First-principles data

CsGeBiI<sub>6</sub> in P312, no. 149 by PET-OMAD-S (machine-learned potential) (remark: without LO-TO splitting) -> top optical phonon 146 cm-1
CdMnSi in P4/nmm, no. 129 by r2SCAN (remark: not the ground state) -> transverse speed of sound in a polycrystal 2.448 km/s, elastic Debye temperature 315.2 K
Sc<sub>6</sub>RuTe<sub>2</sub> in P-62m, no. 189, under uniaxial strain of -2.25% in the [1-100] direction by PBEsol+DMFT -> theoretical band gap 0.00 eV
Mn2Cu3Ge in P63/mmc by SevenNet-0 (machine-learned potential) (remark: not the ground state) -> energy of formation 0.06 eV/atom
OsIn3 in P42/mnm by HSE06 -> mean electron mass 0.51 m_e
Ba<sub>2</sub>AuP in R3m, no. 160 by N12 -> lowest optical phonon at the zone centre (negative if imaginary) 48.04 cm⁻¹
Ag<sub>3</sub>GeF<sub>7</sub> in R3m, no. 160, uniaxial strain ∥ [11-20]: +3%, transverse dimensions constant by PBEsol -> mean distance to the nearest neighbour 2.058 Å, shortest distance from Ag to its first shell of neighbours 2.420 Å, longest distance from Ag to its first shell of neighbours 2.609 Å
LuMoO<sub>4</sub> in I4<sub>1</sub>/amd, no. 141 by PBEsol+U -> density of states within about 0.4 eV of the Fermi level 0.519 states/eV per atom, spin polarisation near the Fermi level 62.42 %, largest spin moment on one atom 0.663 μB
GeSiC in I4<sub>1</sub>md, no. 109 by LDA -> density of states within about 0.2 eV of the Fermi level 0.237 states/eV per atom
Eu<sub>2</sub>H<sub>3</sub>Cl in P-3m1, no. 164 by PBEsol -> net moment 2.33 μB/atom
Li<sub>7</sub>Cu in Pmmm, no. 47 by r2SCAN -> density 1.285 g/cm³, mean distance to the nearest neighbour 2.764 Å, lattice constant a 3.345 Å, lattice constant b 6.370 Å, lattice constant c 6.799 Å, shortest distance from Cu to another atom 2.652 Å
Ag<sub>2</sub>MgSiO<sub>4</sub> in I-4, no. 82 by optB88-vdW -> mean electron mass 0.38 m_e
CaZn<sub>2</sub>Sn<sub>2</sub> in I4/mmm, no. 139 by PBEsol -> density of states within about 0.2 eV of the Fermi level 0.311 states/eV per atom
CuF3 in C2/m, +4.5% shear strain between [010] and [001] by r²SCAN+D3(BJ) -> largest spin moment on one atom 1.124 μB, median energy of the optical transitions 3.580 eV, energy relative to the unstrained cell 0.933 meV/atom, shear stress 0.548 GPa
Ti<sub>7</sub>Ge<sub>4</sub> in R-3m, no. 166 by PBEsol -> volume 15.8 Å³/atom
CdMnTe<sub>2</sub> in Cm, no. 8 by PBEsol -> hole mass (harmonic mean over directions) 0.499 m_e, largest spin moment on one atom 4.116 μB